| crystal | system | functional | remark | ionization energy [eV] |
|---|---|---|---|---|
| GaInSeTe | 2D slab, bilayer, 0° twist, Se atop Ga | PBE+D3(BJ) | doubtful | 4.8 |
| MoSSe | 2D slab | HSEsol | doubtful | 5.8 |